## Br-substituted ZnSe (F-43m, Se-site dopant fraction 6.25%, dopant concentration 1.4×10²¹ cm⁻³), neutral dopants on a regular lattice, r2SCAN cell of the dopant-free crystal, SOC off
TASK on r2SCAN geometries results
remark: not checked against measurements
number of free electrons per dopant: 1

## amorphous In-Ga-Zn oxide (In:Ga:Zn = 4:1:1), In atom (neighbours O at 2.13, 2.14, 2.14, 2.17 and 2.21 Å; nearest metal In at 3.00 Å; 2.62 Å from the defect) at an O vacancy holding one H (charge 0; as H on metal; the missing O was bonded to 3 In; nearest metals Ga at 2.0 Å, In at 2.3 Å, In at 2.3 Å, In at 2.6 Å and In at 3.7 Å)
HSE06 on r2SCAN geometries results
remark: not checked against measurements; a learned potential made the glass; the structure isn't a minimum in HSE06; it may ionize in a larger cell; this method's Ga and In couplings were 30 to 70% too small in two measured radicals; the isotropic part lacks core polarization; this form is never the stable one in HSE06
isotropic ¹¹⁵In hyperfine coupling: 135 MHz
principal ¹¹⁵In hyperfine value (smallest in size): 123 MHz
principal ¹¹⁵In hyperfine value (middle in size): 124 MHz
principal ¹¹⁵In hyperfine value (largest in size): 158 MHz

## atomic N adsorbed on amorphous Si2N2O with 1.7 NH2, 3.4 OH and 3.4 NH per nm², 0.85/nm² coverage
r2SCAN+rVV10 results
remark: not checked against measurements; one small patch, and a learned potential made the glass; the surface is metastable, as it has a lower form; a bond of the surface opens
adsorption energy (negative if bound): -2.73 eV
adsorption energy (against half a free N2 molecule): 2.06 eV

## cubic TiC (space group Fm-3m), Ar_i diffusion, resting state: Ar_C + kicked-out C
RPBE + harmonic transition-state theory on rescaled r2SCAN geometries and vibrations results
remark: not checked against measurements; the lowest interstitial has a host atom off its site, which may take a high barrier to reach; the small cell strains the saddle, raising its energy; a lower path may have been missed; most of the impurity would be trapped at vacancies, so a measured diffusivity would be lower
log10 of the diffusivity in m²/s (100 °C): -70.0
log10 of the diffusivity in m²/s (400 °C): -41.6
log10 of the diffusivity in m²/s (800 °C): -28.5
activation energy of diffusion (Arrhenius slope at 400 °C): 4.70 eV
log10 of the diffusion prefactor D0 in m²/s (400 °C): -6.4

## a bilayer of SnSSe (Se-Sn-S from the bottom) on SnSSe (S-Sn-Se from the bottom) sliding from AbC AcB to AbC BaC stacking, sites lettered from the bottom, anions in capitals
rev-vdW-DF2 results
remark: not checked against measurements; sensitive to the choice of valence shells
interlayer binding energy: 18.23 meV/Å²
sliding barrier: 21.42 meV per unit cell
sliding barrier per area: 1.751 meV/Å²
peak interlayer shear stress: 407 MPa

## amorphous oxide of In and Ga in the atomic ratio 3:1, In atom (bonded to 6 O; to 5 O without the defect; 3.76 Å from the defect) at interstitial H (charge -1; as H on metal; nearest metals Ga at 1.6 Å, In at 2.4 Å, In at 3.1 Å, In at 3.3 Å and Ga at 3.6 Å)
r2SCAN results
remark: not checked against measurements; a learned potential made the glass; usually not the lowest form at this charge; includes a lasting rearrangement of the glass; without the cell's charged background, about 0.2 eV higher per unit of positive charge; with the core hole its sign may differ
initial-state In 1s binding-energy shift (relative to its element's mean in the defect-free film): 0.32 eV
initial-state In 1s binding-energy shift (relative to the same atom without the defect): 0.35 eV

## F adatom on Ag(110)
transition-state theory on RPBE with r2SCAN+rVV10's prefactor results
remark: the same calculation in r2SCAN+rVV10 missed its lab check on barriers; only a scale, as the barrier is under 3 kT
rate per path of hopping in the easiest direction (400 °C): 5e+11 s⁻¹

## gas-phase dissociation NbCl4(OtBu) → NbCl3(OtBu) + Cl
B2GP-PLYP-D3(BJ)//ωB97X-D3(BJ) results
remark: not checked against measurements
bond dissociation energy at 0 K: 3.33 eV